Simulation summary

crystal  symmetry  case  theory  remark  result
amorphous oxide with a metal composition of In:Ga:Zn = 1:1:2  -  O atom (bonded to 2 Ga and 1 Zn; 2.03 Å from the defect) at an O vacancy holding one H (charge -1; as H on metal; the missing O was bonded to 2 Ga and 1 Zn; nearest metals In at 1.8 Å, Zn at 2.1 Å, Ga at 2.7 Å, In at 3.0 Å and Ga at 3.1 Å)  HSE06 on r²SCAN geometries  such values missed their lab check; a learned potential made the glass; it may ionize in a larger cell; metals trap two of the electrons, and in HSE06 such forms are almost never as stable as charge +1  NQCC C_Q for ¹⁷O 4.17 MHz
the gas-phase dissociative ionization e⁻ + Pt(CO)2(OH2) → Pt(CO)(OH2)⁺ + CO + 2 e⁻  -  -  B2GP-PLYP-D3(BJ)//ωB97X-D3(BJ)  not checked against measurements  0 K thermochemical threshold energy 9.28 eV
I/Cu(111) with 4.6 I atoms nm⁻² adsorbed on the originally clean surface  -  removal of one surface atom as CuI(g), A = 0.66 nm² per surface cell  r²SCAN+rVV10  not checked against measurements; an upper bound  removal energy at the easiest site found, with any ligands taken from the surface 4.93 eV
bond-breaking step that turns adsorbed HCN into adsorbed CN plus hydrogen adatom on N/Ti-terminated TiN(100)  -  -  rev-vdW-DF2  not checked against measurements  reaction energy with each species adsorbed separately 0.01 eV
perovskite compound BaTiO₃  -  (110) epitaxial film at a biaxial misfit strain of 0%, R3m phase, pseudocubic axes chosen so that a ≤ b  r²SCAN+rVV10  not checked against measurements; the cell is polar, so this may be a frozen ferroelectric's response  ionic polarization calculated from formal charges 23.6 μC/cm²
the reaction AlH(Me-amd)* → Al(Me-amd)* + H* on Ru(0001)  -  Me-amd: N,N'-dimethylacetamidinate  optB88-vdW//rev-vdW-DF2  this method puts whole depositions too far uphill  reaction energy with each species adsorbed separately 0.00 eV
otherwise H-covered Si(110)  -  gain peak (mostly the Si-H stretch of SiH2 bonded to Ge and Si) in the infrared difference spectrum (after less before, reacting groups only, field normal to the surface, 20 cm-1 line width) of the step Si2H6(g) → Si2H5* + H* (at two bonded surface atoms (bare Ge and bare Ge)), 1.3 nm² cell  r²SCAN+rVV10  not checked against measurements; this method's intensities are noisy on Si and Ge, and weak ones by twofold or more; the product may have lower forms  IR band strength gained per cell, quoted for a single line with the same peak height 9.2 km/mol
surface reaction TiHF₃(ads) + H(ads) → TiF₃(ads) + H₂(ads) on γ-TiAl(110), Al-terminated  -  -  harmonic transition-state theory on rev-vdW-DF2  this method missed its lab check on barriers; the saddle is only one stage's, and another may be higher; DFT didn't follow the whole path  log10 of the site-normalized forward rate constant in s⁻¹ at unit coverages, 200 °C -0.7; log10 of the site-normalized forward rate constant in s⁻¹ at unit coverages, 300 °C 1.8; log10 of the site-normalized forward rate constant in s⁻¹ at unit coverages, 400 °C 3.6; lg(k_rev/s⁻¹) at 300 °C, site-normalised, unit coverages 8.2
polar o-phase (Pca21) ZrO₂ (100) film with 6 layers of metal ions and vacuum on both sides  -  bulk P along [001], H₂O surface density of 2 per 26 Å² on each of the two faces  r²SCAN+rVV10  not checked against measurements  mean metal–ligand bond length of surface H₂O species attached to 1 metal centre 2.35 Å; avg. H₂O Bader charge (at the surface, bound to 1 cation) 0.01 e
Ta(N(CH3)2)3 adsorbed on N-terminated ε-TaN(10-11)  -  -  r²SCAN+rVV10//rev-vdW-DF2  the same calculation in rev-vdW-DF2 missed its lab check  E_form using solid Ta and CH₄, NH₃ and H₂ gases as references 2.07 eV
Os₂Al₃  #139  off-center substitutional Cl at the Os site  r2SCAN meta-GGA  not checked against measurements  defect formation energy relative to the lowest-energy Cl site at the Os-rich limit where a native defect becomes spontaneous 1.69 eV; defect formation energy relative to the lowest-energy Cl site at the Al-rich limit where a native defect becomes spontaneous 0.00 eV; E_f − E_f,min for Cl sites at mid-range chemical potentials 0.37 eV
the aqueous cleavage of the Si-H bond of Si(SiH3)2(OH)-H (a cluster model of silicon) by F⁻  -  3 further explicit waters, etchant at 1 mol/L, associative path  ωB97M-V/SMD//B3LYP-D4  this method missed its lab check  complexation free energy at 25 °C (reactant complex minus separated reactants) 22.0 kJ mol⁻¹; free energy of the Si–F bond-forming transition state TS1 relative to the isolated reactants at 25 °C 42.4 kJ mol⁻¹; ΔG_IM relative to the sum of the isolated reactants (adduct intermediate, T = 25 °C) 31.1 kJ mol⁻¹; TS2 free energy referenced to the infinitely separated reactants (Si–H bond rupture and 2-fold H transfer, 25 °C) 83.9 kJ mol⁻¹; G(product complex) − G(separated reactants) at 25 °C -38.3 kJ mol⁻¹
amorphous oxide with a metal composition of In:Ga:Zn = 1:3:2  -  Zn atom (bonded to 4 O; 3.96 Å from the defect) at an O vacancy (charge 0; the missing O was bonded to 3 Ga; nearest metals Ga at 1.4 Å, Ga at 1.7 Å, Ga at 1.9 Å, Zn at 3.5 Å and Zn at 3.5 Å)  HSE06 on r²SCAN geometries  such values missed their lab check; a learned potential made the glass  ⁶⁷Zn NMR quadrupolar coupling parameter C_Q -12.3 MHz
In-Nb co-doped Pbcn HfO₂ (12.5 cat.% In, 12.5 cat.% Nb)  -  zero stress, one Hf₂₄In₄Nb₄O₆₄ special quasirandom structure (SQS)  DFT-LDA  not checked against measurements  pseudocubic short-axis length 4.867 Å; b_pc (a_pc ≤ b_pc ≤ c_pc) 5.142 Å; longest edge of the pseudocubic cell 5.655 Å
aqueous oxidation of the Si-Si bond of SiH3-SiH3 (a cluster model of silicon) by H2O2 with F⁻  -  extra explicit H2O: 3, etchant: 1 M and preassociated, oxidation: multistep  LC-ωPBE-D3(BJ)/SMD//B3LYP-D4  this method missed its lab check  complexation free energy at 25 °C (reactant complex minus separated reactants) 22.9 kJ mol⁻¹; ΔG_TS1 vs. isolated reactants (Si–O bond making plus 2 H transfers, T = 25 °C) 72.0 kJ mol⁻¹; ΔG_IM relative to the sum of the isolated reactants (adduct intermediate, T = 25 °C) 72.8 kJ mol⁻¹; second transition-state free energy at 25 °C for silicon–oxygen bond formation with hydrogen transfer and cleavage of the Si–Si and O–O bonds, referenced to infinitely separated reactants 124.9 kJ mol⁻¹; G(product complex) − G(separated reactants) at 25 °C -475.3 kJ mol⁻¹
C dangling bond (three Si back bonds) near the interface of SiO₂ with the polar faces of 4H-SiC  -  0.8 Å into the 4H-SiC from interface 2, the C face, (000-1), of 4H-SiC against SiO2, total charge 0, reaction: C-H + HF → C-F + H2  HISS  one path at one site in one model; more than one step, with one saddle converged; not checked against measurements  E_TS − E_IS 5.69 eV; reverse barrier 3.43 eV
the reaction NHNH* → NHN* + H* on Rh(111)  -  -  optB88-vdW//rev-vdW-DF2  not checked against measurements  reaction energy with each species adsorbed separately -0.17 eV
gas-phase reaction TaBr5 + H2O → TaBr4(OH) + HBr  -  -  transition-state theory on PBE0-D3(BJ)  not checked against measurements; the barrier from the reactants' complex may be much higher  log10 of the rate per molecule in s⁻¹ at a co-reactant partial pressure of 100 Pa and 200 °C 1.3; log10 of the rate per molecule in s⁻¹ at a co-reactant partial pressure of 100 Pa and 300 °C 1.6; log10 of the rate per molecule in s⁻¹ at a co-reactant partial pressure of 100 Pa and 400 °C 1.8
densified amorphous SiO2  -  one Cl2 molecule  PBE0-D3(BJ) on r²SCAN+rVV10 geometries  not checked against measurements; the glass is a bond-switching model; for the intact gas, which may also react with the glass; in some cells a lower path may be missing  median permeation barrier over 5 cells (highest point on the lowest-barrier path through the glass, relative to the free gas) 3.30 eV; median diffusion activation energy E_D (5 cells, maximum along the most favourable pathway through the glass, measured from the most stable site) 2.98 eV
Cr(C₆H₆)(CO)₃(s)  -  molecular solid crystallizing in P21/m, primitive cell containing 2 formula units  rev-vdW-DF2  -  crystal density 1.708 g/cm³; lattice constant along the unique axis 10.881 Å; lowest Γ-point optical phonon wavenumber 32 cm-1
the gas-phase reaction MoCl5 + Si(OH)(OSiH3)3 → Mo(OSi(OSiH3)3)Cl4 + HCl  -  second reactant: a molecular model of a lone silanol; surface modeled: silica  r²SCAN-D4//ωB97X-D3(BJ)  not checked against measurements  enthalpy of reaction at 298 K -38.7 kJ mol⁻¹
the gas-phase reaction Hf(NMe2)3(NEt2) → Hf(NMe2)2(NEt2) + NMe2  -  -  ωB97M-V//PBE0-D3(BJ)  not checked against measurements  bond dissociation enthalpy, ΔH_298 398.1 kJ mol⁻¹; Gibbs energy change on reaction at 298 K and 1 bar 339 kJ mol⁻¹; Gibbs energy change on reaction at 500 K and 1 bar 299 kJ mol⁻¹; Gibbs energy change on reaction at 700 K and 1 bar 258 kJ mol⁻¹
molybdenum phosphide  #187  P-site Co, rich conditions defined by equilibrium with the elemental solids or by vacancy formation energies falling to zero, other intermetallic or compound phases disregarded  RPBE on r²SCAN geometries  not checked against measurements  dissolution energy of Co from bulk Co (Mo-rich) 1.65 eV; dissolution energy of Co from bulk Co (P-rich) 2.90 eV
interstitial F in a stack of monoclinic HfO₂(010) between TiN(001) electrodes with 3.7 extra O per nm²  -  monoclinic HfO₂ side of interface 1, 10.7 Å from the outer electrode plane, sheet density 9.4×10¹³ cm⁻²  HSE06 hybrid DFT  one site in one model; only one void was searched; not checked against measurements  formation energy with the electron reservoir at the electrode Fermi level and F₂ molecules as the atomic reservoir -2.06 eV
Si2N2O  Cmc21  vacancy of Si, net spin 0 μB at charge 0 and 1 μB at charge -1, in a metastable form at charge -1  HSE06 hybrid DFT  one charge is never the lowest (negative U); such values missed their lab check  photoluminescence linewidth at 0 K for recombination of a conduction-band electron with the defect in charge state 0 0.71 eV; 0 K emission peak width (FWHM) for capture of a VBM hole by the -1 charge state 0.69 eV
gas-phase dissociative ionization e⁻ + GeMeCl2 → GeCl2 + CH3⁺ + 2 e⁻  -  -  r²SCAN-D4//ωB97X-D3(BJ)  not checked against measurements  0 K thermochemical threshold energy 11.39 eV
4H-silicon carbide  -  C-site Au, polytype 4H, site C_h, q = +3, N_def = 1E20 cm^-3, carrier scattering excluded, direction-averaged  r²SCAN + T-matrix and Boltzmann transport  this method missed its lab check on dopants that give free carriers; the defect's scattering is probably a little low  phonon thermal conductivity at 300 K with defect-induced force-constant changes but no mass difference 209 W m⁻¹ K⁻¹
underdense amorphous InGaZnO₄ of density 4.75 g/cm³  -  O atom (bonded to 1 In, 1 Ga and 1 Zn; 3.17 Å from the defect) at an O vacancy holding two H (charge 0; as two H on metals; the missing O was bonded to 2 In, 1 Ga and 1 Zn; nearest metals In at 2.0 Å, Ga at 2.3 Å, In at 2.5 Å, Zn at 2.5 Å and Zn at 3.4 Å)  LAK on r²SCAN geometries  such values missed their lab check; a learned potential made the glass  NQCC C_Q for ¹⁷O 5.88 MHz
Cl_O point defect in a-Al₂O₃ sandwiched by Ru(0001) contacts  -  interface 1, 2.0 Å from the electrode's outermost plane, site bonded to 2 Al and 1 Ru, 10.5×10¹³ /cm²  HSE06 hybrid DFT  one site in one model; the defect moves or rebonds away from this site; run without spin; not checked against measurements  defect formation energy, E_F set by the metal electrode, μ from the total energies of the Cl₂ and O₂ molecules 1.10 eV
Cr/1H-WSe₂ free-standing monolayer with two adjacent top-face Se monovacancies (one Cr atom)  -  adsorption from the upper side, relaxed  r²SCAN+rVV10  this method missed its lab check  z (mid-plane of the sheet = 0) 2.01 Å
product-complex minimum on the gas-phase potential energy surface for H₂O + Si(OCH₃)(OSiH₃)₃ → CH₃OH + Si(OH)(OSiH₃)₃  -  singlet; second reactant: a molecular model of a methoxy group; surface modeled: silica  PBE0-D3(BJ)//ωB97X-D3(BJ)  not checked against measurements  ΔH_298 with respect to the isolated reactants -22.7 kJ mol⁻¹
SnHCl₂⁺ + H dissociation pathway of isolated SnH₂Cl₂⁺  -  -  ωB97M-V//ωB97X-D3(BJ)  not checked against measurements  dissociation energy at 0 K 0.58 eV